Simulation summary

aluminium nitride, O–Y complex (O_N–Y_Al), charge 0, spin 1/2, about C1 symmetry, nucleus: Al with 4 N at 1.85 to 1.90 Å, 5.37 Å from the atom with the most spin
functional: r2SCAN on HSE06 geometries
remark: this charge is never the stable one
²⁷Al quadrupolar coupling constant: -2.22 MHz
spin-up minus spin-down electron count in the atom's Voronoi cell: 0.005 electrons